Simulation summary

| compound | space group | case | method | remark | result |
|---|---|---|---|---|---|
| cubic CsXeF7 (cesium heptafluoroxenate) | P213, No. 198 | - | DFT (r2SCAN) | - | Cs RMS displacement per axis at 298 K 0.175 angstrom; Xe RMS displacement per axis at 298 K 0.149 angstrom; F RMS displacement per axis at 298 K 0.204 angstrom |
| tetragonal Ta2RhPt | P4/mmm, No. 123 | - | DFT (r2SCAN) | - | EFG V_zz (Pt) -9.15 ×10²¹ V/m²; EFG asymmetry parameter η at the Pt site 0.00 |
| monoclinic Co2PdPt6 | C2/m, No. 12 | - | DFT (r2SCAN) | - | EFG asymmetry parameter η at the Co site 0.37 |
| orthorhombic ZrPd2Pt5 | Fmmm, No. 69 | - | DFT (r2SCAN) | - | magnitude of C_Q(Pd) 12.8 MHz; highest Pd NQR frequency 3.76 MHz |
| Ba2MgAsP | Cmc21 | - | HSE06 + SOC | - | intrinsic σ/τ at 600 K 6.8e-06 ×10¹⁸ per Ω m s |
| orthorhombic Mn2NiPd6 | Fmmm, No. 69 | - | r²SCAN + SOC | - | μ_orb of Mn (spins ∥ a) 0.016 μ_B; Mn orbital magnetic moment (spin quantization axis along b) 0.015 μ_B |
| aluminum-nitrogen-oxygen glass (42.9 at.% Al, 14.3 at.% N and 42.9 at.% O) | - | interstitial silver atom (Ag_i), average over sites | hybrid DFT (HSE06) | this method failed its lab check in oxides; a learned potential made the glass; only 2 of 6 sites gave a value | effective correlation energy U for charge state +1 3.35 eV |
| tetragonal BaRhZn | P4/nmm, No. 129 | - | DFT (r2SCAN) | - | net spin moment 0.00 μB/atom |
| Zn0.875Ni0.125O | P63mc, No. 186 | statistically disordered mixed crystal | DFT (r2SCAN) | - | net magnetic spin moment μ_spin 0.00 μB/atom |
| cubic Cu2CoGa | F-43m, No. 216 | - | r²SCAN + SOC | - | magnetocrystalline anisotropy energy per unit volume 0.14 MJ/m³; E_MAE 0.042 meV per magnetic atom |
| trigonal Bi4VTe7 | P-3m1, No. 164 | - | r²SCAN+rVV10 | - | Curie transition temperature 75 K |
| CsCoFe2Cl8 | P-1 | - | DFT (r2SCAN) | - | D_sw 83 meV Å²; exchange stiffness parameter 0.61 pJ/m |